Calculated properties

Crystal  System  Theory  Remark  Log10 of the zero-point-corrected forward rate per second (at 125 °C)  Log10 of the zero-point-corrected forward rate per second (at 400 °C)  Log10 of the zero-point-corrected reverse rate per second (at 125 °C)  Log10 of the zero-point-corrected reverse rate per second (at 400 °C)
normally bonded Si-Si pair close to the interface in SiO2-on-Si(001) model 3  1.6 Å into the Si from interface 1, total charge 0, reaction: Si-Si + HCl → Si-Cl + H-Si  r²SCAN + transition-state theory with a kT/h prefactor  one path at one site in one model; more than one step, with one saddle converged; not checked against measurements  -3.6  3.4  2.6  7.0